Calculated properties

1. wolframite-type NiMoO$_{4}$(001), thickness t = 9.7 Å: r²SCAN (remark: not the ground state; doubtful: it includes the strain energy of another functional's geometry) specific surface energy 1.15 J/m²
2. Sr$_{2}$MgBi$_{2}$(100) in Cmc2$_{1}$, thickness t = 4.9 Å: PET-MAD-S 1.6 (machine-learned potential) specific surface energy 0.66 J/m²
3. MoPt$_{2}$Cu(110) in P4/mmm, thickness t = 7.8 Å: EAM (force field) specific surface energy 2.28 J/m²
4. Cs$_{2}$SnHgBr$_{6}$(10$\bar{1}$0) in R$\bar{3}$, thickness t = 9.2 Å: SevenNet-0 (machine-learned potential) (remark: doubtful: the cells may differ in a second way, such as a distortion that only some of them made, so their differences needn't come from the stated change) specific surface energy 0.00 J/m²